Simulation summary

a-W₇₅Cu₁₅Hf₁₀ by r2SCAN (remark: a learned potential made the glass) → density 16.88 g/cm³, mean coordination 12.6, mean bond length 2.863 Å, formation energy 0.367 eV/atom
amorphous Si41Mg31Al28 oxide by r2SCAN+rVV10 (remark: a learned potential made the glass) → density 2.753 g/cm³, Young's modulus 103 GPa, mean coordination of the cations 4.40, mean bond length 1.817 Å, formation energy -3.04 eV/atom
a-Fe₅₅P₁₇B₁₅Zr₁₃ by r2SCAN (remark: a learned potential made the glass) → density 6.648 g/cm³, mean bond length 2.557 Å, formation energy -0.278 eV/atom
amorphous Al63Y24Hf13 oxide by r2SCAN+rVV10 (remark: a learned potential made the glass) → density 4.730 g/cm³, Young's modulus 136 GPa, mean coordination of the cations 5.29, mean bond length 2.012 Å, formation energy -3.46 eV/atom
a-W₅₆Zr₃₆Ni₈ by r2SCAN (remark: a learned potential made the glass) → density 12.73 g/cm³, mean coordination 12.6, mean bond length 2.977 Å, formation energy 0.221 eV/atom
melt-quenched amorphous ZnO-SnO₂-GeO₂-In₂O₃ (molar ratio 59.1:25.9:11.4:3.6) by r2SCAN+rVV10 (remark: a learned potential made the glass) → density 5.946 g/cm³, Young's modulus 106 GPa, mean coordination of the cations 4.87, mean bond length 2.014 Å, formation energy -1.68 eV/atom
melt-quenched amorphous Ni₆₆Pd₁₈N₁₀P₆ by r2SCAN (remark: a learned potential made the glass) → density 8.914 g/cm³, mean coordination 11.3, mean bond length 2.501 Å
melt-quenched amorphous TiO₂-doped TeO₂ (10 mol% TiO₂) by r2SCAN+rVV10 (remark: a learned potential made the glass) → density 5.296 g/cm³, Young's modulus 43.1 GPa, mean coordination of the cations 4.15, mean bond length 1.951 Å, formation energy -1.30 eV/atom